1. titanium at the Σ3 (111)[11̄0] symmetric tilt grain boundary in fcc aluminum, preferred segregation site, areal solute density 1/0.83 nm⁻²: r2SCAN meta-GGA (remark: may depend on the cell's size) distance between the titanium solute and its closest aluminum neighbor 2.80 angstrom, QTAIM charge of the Ti solute 0.90 e, Voronoi volume V_V of solute Ti 15.7 Å3
2. Ti in place of Sc at the Σ11 (113)[11̄0] symmetric tilt boundary of an L1_2 Al₃Sc bicrystal, preferred segregation site, areal solute density 1/1.11 nm⁻²: r2SCAN meta-GGA distance between the titanium solute and its closest aluminum neighbor 2.72 angstrom, distance between the titanium solute and its closest scandium neighbor 2.94 angstrom, QTAIM charge of the Ti solute 0.78 e, Voronoi volume V_V of solute Ti 17.2 Å3